Simulation summary

* Ba8Pd2Ag (C2/m): r²SCAN formation energy -0.25 eV per atom